{"formula": "triclinic C9H10N4O", "sg": "P-1, triclinic", "xc": "r²SCAN+rVV10", "VB1–VB2 splitting [eV]": 0.06}
{"formula": "monoclinic K2SiO2(NH2)2", "sg": "P2_1/c, monoclinic", "xc": "r²SCAN", "shear modulus G [GPa]": 19.1, "Young's modulus (Y) [GPa]": 47.3, "Poisson ratio (ν)": 0.24, "theoretical density [g/cc]": 2.27, "bulk modulus of elasticity [GPa]": 29.7, "universal anisotropy": 0.28}
{"formula": "tetragonal La5MgGa4", "sg": "P4/mmm, tetragonal", "xc": "r²SCAN", "Im ε_inter at ħω = 0.5 eV": 37, "Im ε_inter at ħω = 0.75 eV": 46, "Im ε_inter at ħω = 1 eV": 50, "Im ε_inter at ħω = 1.25 eV": 52, "Im ε_inter at ħω = 1.5 eV": 33, "Im ε_inter at ħω = 2 eV": 23}
{"formula": "La2WC3", "sg": "Cmce", "xc": "r²SCAN", "zz component of the W electric-field-gradient tensor in its principal axis system [×10²¹ V/m²]": -19.8, "EFG asymmetry parameter η at the W site": 0.59}
{"formula": "Tl2InAt3", "sg": "Immm", "xc": "r²SCAN+rVV10", "m*_DOS (electrons) [m₀]": 0.60, "effective DOS N_c (T = 300 K) [cm^-3]": 1.2e+19, "energy separation between the two lowest conduction bands [eV]": 0.87, "effective mass of holes [m₀]": 0.33, "m_h* (DOS) [m₀]": 0.63, "N_v at 300 K [cm^-3]": 1.3e+19}
{"formula": "tetragonal Ca2Ni4InGe3", "sg": "P-4m2, tetragonal", "xc": "r²SCAN", "Im ε_inter at ħω = 3 eV": 7.4, "Im ε_inter at ħω = 5 eV": 6.8}
{"formula": "hexagonal BaRhZn", "sg": "P-6m2, hexagonal", "xc": "r²SCAN", "volume-specific absorption cross-section σ_abs/V of a small sphere in H₂O (400–700 nm) [μm²/μm³]": 16, "volume-specific absorption cross-section σ_abs/V of a small sphere in H₂O (700–1350 nm) [μm²/μm³]": 5.4}
{"formula": "triclinic C17H12N2O", "sg": "P-1, triclinic", "xc": "r²SCAN+rVV10", "conduction-band effective mass [m₀]": 5.40}
{"formula": "tetragonal Y2Pd9Te", "sg": "P4/mmm, tetragonal", "xc": "r²SCAN", "ΔE_f [eV per atom]": -0.65}
{"formula": "monoclinic CaSeBr", "sg": "C2/m, monoclinic", "xc": "r²SCAN+rVV10", "ΔE_f [eV per atom]": -1.90}
{"formula": "orthorhombic NbCr2B4", "sg": "Immm, orthorhombic", "xc": "r²SCAN", "N(E_F) [per eV per atom]": 0.40}
{"formula": "rhombohedral Mn2Pd4GaSn", "sg": "R-3m, rhombohedral", "xc": "r²SCAN", "plasma frequency [eV]": 5.78, "rms electron group velocity at E_F [×10⁵ m/s]": 7.54, "λ × ρ_0 [×10⁻¹⁶ Ω m²]": 11.9, "ħω_p,min [eV]": 5.31, "max. plasma freq. [eV]": 6.01, "electrical resistivity times electron mean free path (ρ·λ) for transport along the best axis [×10⁻¹⁶ Ω m²]": 11.0}